Simulation summary

According to harmonic transition-state theory on optB88-vdW//rev-vdW-DF2, scission of surface-bound CHCCCH2CHCO into surface-bound CHCH2CCCH and CO on Rh(211) (remark: the same calculation in rev-vdW-DF2 missed its lab check on barriers) has a log10(k_1/s⁻¹), forward step, T = 200 °C of 8.8, a log10(k_1/s⁻¹), forward step, T = 300 °C of 9.6, a log10(k_1/s⁻¹), forward step, T = 400 °C of 10.1 and a log10 of the reverse rate constant in s⁻¹ at 300 °C, per site at unit coverages of 3.6. At the harmonic transition-state theory on optB88-vdW//rev-vdW-DF2 level, SiI2CH3(ads) → CH3(ads) + SiI2(ads) on C49-TiSi2(021) (Si termination, a < c < b) (remark: the same calculation in rev-vdW-DF2 missed its lab check on barriers; further bonds break past the saddle) shows a log10(k_1/s⁻¹), forward step, T = 200 °C of -4.4, a log10(k_1/s⁻¹), forward step, T = 300 °C of -1.4 and a log10(k_1/s⁻¹), forward step, T = 400 °C of 0.7. At the harmonic transition-state theory on rev-vdW-DF2 level, H atom transfer from adsorbed CH3CH to the Si-terminated CoSi2(111) surface, leaving CH3C* (remark: this method missed its lab check on barriers) shows a log10(k_1/s⁻¹), forward step, T = 200 °C of 0.3, a log10(k_1/s⁻¹), forward step, T = 300 °C of 2.7, a log10(k_1/s⁻¹), forward step, T = 400 °C of 4.3 and a log10 of the reverse rate constant in s⁻¹ at 300 °C, per site at unit coverages of 6.9. At the harmonic transition-state theory on r2SCAN+rVV10//rev-vdW-DF2 level, the reaction AlBrCl3* → AlBrCl2* + Cl* on Al-terminated Al3Ta(110) (remark: the same calculation in rev-vdW-DF2 missed its lab check on barriers) shows a log10(k_1/s⁻¹), forward step, T = 200 °C of 12.0, a log10(k_1/s⁻¹), forward step, T = 300 °C of 12.0, a log10(k_1/s⁻¹), forward step, T = 400 °C of 12.1 and a log10 of the reverse rate constant in s⁻¹ at 300 °C, per site at unit coverages of 9.9. According to harmonic transition-state theory on rev-vdW-DF2, H atom transfer from adsorbed CH2N to the Si-terminated NiSi2(111) surface, leaving HCN* (remark: this method missed its lab check on barriers; the barrier may be too low, as DFT didn't follow the whole path) has a log10(k_1/s⁻¹), forward step, T = 200 °C of 1.3, a log10(k_1/s⁻¹), forward step, T = 300 °C of 3.4, a log10(k_1/s⁻¹), forward step, T = 400 °C of 4.8 and a log10 of the reverse rate constant in s⁻¹ at 300 °C, per site at unit coverages of 7.9. According to harmonic transition-state theory on r2SCAN+rVV10//rev-vdW-DF2, CO_ad → C_ad + O_ad on Al/Rh-terminated RhAl(110) (remark: the same calculation in rev-vdW-DF2 missed its lab check on barriers) has a log10(k_1/s⁻¹), forward step, T = 200 °C of -17.9, a log10(k_1/s⁻¹), forward step, T = 300 °C of -12.7, a log10(k_1/s⁻¹), forward step, T = 400 °C of -9.0, a log10 of the reverse rate constant in s⁻¹ at 300 °C, per site at unit coverages of 0.4 and a log10 of the reactive sticking coefficient at 300 °C of -10.8. According to harmonic transition-state theory on r2SCAN+rVV10//rev-vdW-DF2, the dissociation of MoO(NH)(OH)* into MoO(NH)* and OH* on Mo/N-terminated β-Mo2N(001) (remark: the same calculation in rev-vdW-DF2 missed its lab check on barriers; the program warned about an electronic state) has a log10(k_1/s⁻¹), forward step, T = 200 °C of 7.5, a log10(k_1/s⁻¹), forward step, T = 300 °C of 8.5, a log10(k_1/s⁻¹), forward step, T = 400 °C of 9.1 and a log10 of the reverse rate constant in s⁻¹ at 300 °C, per site at unit coverages of 8.0. At the harmonic transition-state theory on rev-vdW-DF2 level, *CH3CHC → *CH2CHC + *H on the Ni/Si-terminated NiSi(111) facet (remark: this method missed its lab check on barriers) shows a log10(k_1/s⁻¹), forward step, T = 200 °C of 1.5, a log10(k_1/s⁻¹), forward step, T = 300 °C of 3.5, a log10(k_1/s⁻¹), forward step, T = 400 °C of 5.0 and a log10 of the reverse rate constant in s⁻¹ at 300 °C, per site at unit coverages of 2.7. At the harmonic transition-state theory on RPBE//rev-vdW-DF2 level, the reaction cyclo[C(CH2CH3)CH2CHCHCHCH]* → PhEt* + H* on Mo(110) (PhEt: ethylbenzene) shows a log10(k_1/s⁻¹), forward step, T = 200 °C of 13.0, a log10(k_1/s⁻¹), forward step, T = 300 °C of 13.1, a log10(k_1/s⁻¹), forward step, T = 400 °C of 13.1 and a log10 of the reverse rate constant in s⁻¹ at 300 °C, per site at unit coverages of 3.0. At the harmonic transition-state theory on optB88-vdW//rev-vdW-DF2 level, cleavage of Al(C2H5)3Br* into Al(C2H5)2Br* and C2H5* on γ-TiAl(110) terminated by Al (remark: the same calculation in rev-vdW-DF2 missed its lab check on barriers; only an estimate, as no saddle converged; further bonds break past the saddle) shows a log10(k_1/s⁻¹), forward step, T = 200 °C of 8.2, a log10(k_1/s⁻¹), forward step, T = 300 °C of 9.1, a log10(k_1/s⁻¹), forward step, T = 400 °C of 9.6 and a log10 of the reverse rate constant in s⁻¹ at 300 °C, per site at unit coverages of 6.3. According to harmonic transition-state theory on optB88-vdW//rev-vdW-DF2, the elementary step CO2* + * → CO* + O* on Co(0001) (remark: the same calculation in rev-vdW-DF2 missed its lab check on barriers) has a log10(k_1/s⁻¹), forward step, T = 200 °C of 8.9, a log10(k_1/s⁻¹), forward step, T = 300 °C of 9.2, a log10(k_1/s⁻¹), forward step, T = 400 °C of 9.5, a log10 of the reverse rate constant in s⁻¹ at 300 °C, per site at unit coverages of 0.6 and a log10 of the reactive sticking coefficient at 300 °C of -2.9. According to harmonic transition-state theory on RPBE//rev-vdW-DF2, CH2CH* + O* → CH2C* + OH* on Pt(111) has a log10 of the site-normalized forward rate constant in s⁻¹ at unit coverages, 200 °C of 0.2, a log10 of the site-normalized forward rate constant in s⁻¹ at unit coverages, 300 °C of 2.5, a log10 of the site-normalized forward rate constant in s⁻¹ at unit coverages, 400 °C of 4.2 and a log10 of the reverse rate constant in s⁻¹ at 300 °C, per site at unit coverages of 0.0. According to harmonic transition-state theory on optB88-vdW//rev-vdW-DF2, the reaction O2* → 2 O* on Si-terminated MnP-type RhSi(011) (axes b < a < c) (remark: the same calculation in rev-vdW-DF2 missed its lab check on barriers; it probably has a faster way to split) has a log10(k_1/s⁻¹), forward step, T = 200 °C of 13.0, a log10(k_1/s⁻¹), forward step, T = 300 °C of 13.1, a log10(k_1/s⁻¹), forward step, T = 400 °C of 13.1, a log10 of the reverse rate constant in s⁻¹ at 300 °C, per site at unit coverages of -7.6 and a log10 of the reactive sticking coefficient at 300 °C of 0.0. According to harmonic transition-state theory on rev-vdW-DF2, the dissociation of adsorbed COOH into adsorbed CO and OH on the Si-terminated TaSi2(10-12) surface (remark: this method missed its lab check on barriers; the surface itself rearranges) has a log10(k_1/s⁻¹), forward step, T = 200 °C of 3.9, a log10(k_1/s⁻¹), forward step, T = 300 °C of 5.4, a log10(k_1/s⁻¹), forward step, T = 400 °C of 6.5 and a log10 of the reverse rate constant in s⁻¹ at 300 °C, per site at unit coverages of -3.9. According to harmonic transition-state theory on optB88-vdW//rev-vdW-DF2, the reaction RuCl2(CO)3* + AlH2* → RuCl(CO)3* + AlH2Cl* on the Al-terminated RuAl(100) surface (remark: the same calculation in rev-vdW-DF2 missed its lab check on barriers; only an estimate, as no saddle converged) has a log10 of the site-normalized forward rate constant in s⁻¹ at unit coverages, 200 °C of 5.9, a log10 of the site-normalized forward rate constant in s⁻¹ at unit coverages, 300 °C of 7.1, a log10 of the site-normalized forward rate constant in s⁻¹ at unit coverages, 400 °C of 8.1 and a log10 of the reverse rate constant in s⁻¹ at 300 °C, per site at unit coverages of 0.6. According to harmonic transition-state theory on RPBE//rev-vdW-DF2, SiBrCl* dissociation to SiBr* + Cl* over the hexagonal MoSi2(10-11) surface with Si termination has a log10(k_1/s⁻¹), forward step, T = 200 °C of 9.4, a log10(k_1/s⁻¹), forward step, T = 300 °C of 9.9, a log10(k_1/s⁻¹), forward step, T = 400 °C of 10.2 and a log10 of the reverse rate constant in s⁻¹ at 300 °C, per site at unit coverages of 6.6. At the harmonic transition-state theory on rev-vdW-DF2 level, the reaction CHCHCHC* → CCHCHC* + H* on Al/Ni-terminated NiAl(110) (remark: this method missed its lab check on barriers) shows a log10(k_1/s⁻¹), forward step, T = 200 °C of 6.5, a log10(k_1/s⁻¹), forward step, T = 300 °C of 7.7, a log10(k_1/s⁻¹), forward step, T = 400 °C of 8.5 and a log10 of the reverse rate constant in s⁻¹ at 300 °C, per site at unit coverages of 8.9. At the harmonic transition-state theory on r2SCAN+rVV10//rev-vdW-DF2 level, the reaction AlCpCl2* → AlCpCl* + Cl* on Al/Co-terminated CoAl(110) (remark: the same calculation in rev-vdW-DF2 missed its lab check on barriers; the slab's lower magnetic state isn't used) shows a log10(k_1/s⁻¹), forward step, T = 200 °C of 11.9, a log10(k_1/s⁻¹), forward step, T = 300 °C of 12.0, a log10(k_1/s⁻¹), forward step, T = 400 °C of 12.1, a log10 of the reverse rate constant in s⁻¹ at 300 °C, per site at unit coverages of 10.1 and a log10 of the reactive sticking coefficient at 300 °C of 0.0. According to harmonic transition-state theory on rev-vdW-DF2, the splitting of cyclo[C(CH2)CHCHCHCH] into cyclo[C(CH2)CCHCHCH] and atomic hydrogen on silicon-terminated PtSi(011) (all species adsorbed, axes b < a < c) (remark: this method missed its lab check on barriers; only an estimate, as no saddle converged) has a log10(k_1/s⁻¹), forward step, T = 200 °C of -1.6, a log10(k_1/s⁻¹), forward step, T = 300 °C of 1.1, a log10(k_1/s⁻¹), forward step, T = 400 °C of 3.0, a log10 of the reverse rate constant in s⁻¹ at 300 °C, per site at unit coverages of 3.6 and a log10 of the reactive sticking coefficient at 300 °C of 0.0. According to harmonic transition-state theory on RPBE//rev-vdW-DF2, the reaction cyclo[CH(SiH2)CHCHCHCH]* → (Cp)* + SiH2* on Ni-terminated δ-Ni2Si(100) (axes b < a < c) (remark: no saddle, as the path falls straight to the products) has a log10(k_1/s⁻¹), forward step, T = 200 °C of 7.2, a log10(k_1/s⁻¹), forward step, T = 300 °C of 8.5, a log10(k_1/s⁻¹), forward step, T = 400 °C of 9.3 and a log10 of the reverse rate constant in s⁻¹ at 300 °C, per site at unit coverages of 8.6. At the harmonic transition-state theory on optB88-vdW//rev-vdW-DF2 level, the reaction RuO(MeCp)* → Ru(MeCp)* + O* on Ru(0001) (remark: the same calculation in rev-vdW-DF2 missed its lab check on barriers) shows a log10(k_1/s⁻¹), forward step, T = 200 °C of 11.3, a log10(k_1/s⁻¹), forward step, T = 300 °C of 11.6, a log10(k_1/s⁻¹), forward step, T = 400 °C of 11.7 and a log10 of the reverse rate constant in s⁻¹ at 300 °C, per site at unit coverages of 5.5. At the harmonic transition-state theory on r2SCAN+rVV10//rev-vdW-DF2 level, the reaction SiHN(C(CH3)(NCH3))(CH3)* → Me-amd* + SiH* on Sc/Si-terminated ScSi(010) (axes c < a < b) (Me-amd: N,N'-dimethylacetamidinate) (remark: the same calculation in rev-vdW-DF2 missed its lab check on barriers; the program warned about an electronic state) shows a log10(k_1/s⁻¹), forward step, T = 200 °C of 12.4, a log10(k_1/s⁻¹), forward step, T = 300 °C of 12.5, a log10(k_1/s⁻¹), forward step, T = 400 °C of 12.5 and a log10 of the reverse rate constant in s⁻¹ at 300 °C, per site at unit coverages of 0.4. At the harmonic transition-state theory on optB88-vdW//rev-vdW-DF2 level, the reaction Al(acac)I2* → Al(acac)I* + I* on Al-terminated θ-CuAl2(001) (acac: acetylacetonate) (remark: the same calculation in rev-vdW-DF2 missed its lab check on barriers; an adsorbate has partly split) shows a log10(k_1/s⁻¹), forward step, T = 200 °C of 11.2, a log10(k_1/s⁻¹), forward step, T = 300 °C of 11.4 and a log10(k_1/s⁻¹), forward step, T = 400 °C of 11.5. According to harmonic transition-state theory on rev-vdW-DF2, the reaction Ir(MeCp)(cod)* → Ir(cyclo[C(CH2)CHCHCHCH])(cod)* + H* on Ir(111) precovered with 1.2 (MeCp) per nm² (1.61 nm² cell, cod: 1,5-cyclooctadiene) (remark: this method missed its lab check on clean surfaces' barriers; may be too fast, as any rise to the separated fragments isn't counted) has a log10(k_1/s⁻¹), forward step, T = 200 °C of 4.2, a log10(k_1/s⁻¹), forward step, T = 300 °C of 5.7 and a log10(k_1/s⁻¹), forward step, T = 400 °C of 6.7.